compound	method	remark	reaction energy (each species adsorbed separately) [eV]
Ru(CH2C(CH)CH2)(CO)3(ads) → Ru(CO)3(ads) + CH2C(CH)CH2(ads) on Ru(0001)	optB88-vdW//rev-vdW-DF2	this method puts whole depositions too far uphill; a ligand is bound by another atom than usual	-0.05
the reaction SiCl3* → SiCl2* + Cl* on Mo(110)	RPBE//rev-vdW-DF2	not checked against measurements	-0.64